| formula | symmetry | case | functional | remark | result |
|---|---|---|---|---|---|
| Si–Ge bond cleavage in Si(OH)₂F-GeH₃ (a cluster model of SiGe) by F⁻ in aqueous solution | - | 3 further explicit waters, etchant at 1 mol/L, associative path | PBE0-D3(BJ)/SMD//B3LYP-D4 | this method missed its lab check; ωB97M-V's barriers for Ge and SiGe are far above those from measured etch rates | ΔG‡ at 25 °C (maximum rise in G from the reactants or any prior minimum) 36.7 kJ mol⁻¹; log10(k_Eyring/s⁻¹) per bond at 25 °C with 1 mol/L etchant 6.4 |
| hexagonal La2O3 | P-3m1 | C on La's site, charge +1, at a 4-fold site of O, 4-fold site of O and a 4-fold site of O, C1 symmetry, local vibrational mode: the 4th highest of 6 | r2SCAN | its lab check passed, but had no case like this; the structure may be metastable in r2SCAN | harm. freq. 839 cm-1; harmonic wavenumber ν̃ with the defect's carbon-12 atom replaced by carbon-13 813 cm-1 |
| aqueous [Ge(H3SiO4)2(OH)4]²⁻ | - | octahedral, singlet, ligand bound by 2 O, protonated at O ×6; ligand, in any protonation state: silicate | ωB97M-V/SMD//B3LYP-D4 with no outer waters | - | orbital energy of the HOMO -9.971 eV; energy of the lowest unoccupied molecular orbital (which may be diffuse) 0.638 eV; solvation free energy (continuum model) -795.4 kJ mol⁻¹; dipole moment relative to the centre of mass 5.52 D |
| monoclinic (P21/c) HfO2 with La on 3.12% of the cation sites, Y on 3.12% of the cation sites and compensating vacancies on 1.56% of the O sites | - | stress-free, one quasi-random Hf30LaYO63 cell | r2SCAN+rVV10 | not checked against measurements | theoretical E_gap (counting any defect levels) 4.01 eV |